Simulation summary

In$_2$Al$_5$As$_6$Sb (R3m) (-0.75% axial strain in the [1$\bar{1}$00] direction) was studied in PET-MAD-S 1.6 (machine-learned potential), where its energy relative to the unstrained cell equals 0.353 meV/atom and its uniaxial stress, positive in tension equals -0.623 GPa.
Sr$_3$IrO$_6$ (Fm$\bar{3}$m) was studied in HSE06 hybrid DFT, where its net moment equals 0.30 μB/atom.
Ba$_2$Al$_2$O$_5$ (P4/mmm) was studied in r2SCAN meta-GGA, where its volume equals 13.3 Å³/atom.
UNi$_4$Al (F$\bar{4}$3m) was studied in HSE06 hybrid DFT, where its lowest optical phonon at the zone centre (negative if imaginary) equals -75.87 cm⁻¹.